DFT results

* S3 Se2 Zn5 (#8): SevenNet-0 (machine-learned potential) energy of formation -0.77 eV per atom
* MgCdNi4Ga2 (Cmmm): MACE-MPA-0 (machine-learned potential) energy of formation -0.23 eV per atom
* Y-Au-Zn-Hg compound Y₂Au₂ZnHg₂ (#2), P-1 ordered phase, 25% dissimilar pairs: DFT (PBEsol) energy of formation -0.59 eV per atom
* Rb-Ca-Mg-Bi compound Rb₂CaMgBi₂ (#115): hybrid DFT (HSE06) energy of formation -0.69 eV per atom
* Cd1 Cu2 Se2 Si1 Te2 (#42): rev-vdW-DF2 (remark: doubtful: it includes the strain energy of another functional's geometry) energy of formation -0.22 eV per atom
* Ti3C (Pnma): DFT (PBEsol) energy of formation -0.44 eV per atom
* Br1 I3 Mg4 Te2 (#8): r2SCAN+D3(BJ) energy of formation -1.34 eV per atom
* LiCr11O17 (R3m): PBE+U energy of formation -2.16 eV per atom
* Ag2 Ca3 Ir2 N2 Sr1 (#51): r2SCAN+SOC energy of formation -0.61 eV per atom
* Sc4Sb2AsP (P-3m1): r2SCAN+SOC energy of formation -1.39 eV per atom
* PbHg3Te4 (Cm): DFT (r2SCAN) (remark: doubtful: a label or description may not fit the structure that was computed) energy of formation -0.17 eV per atom
* Rh₄PtSi₂ (rhodium platinum silicide) (#166): DFT (PBEsol) energy of formation -0.48 eV per atom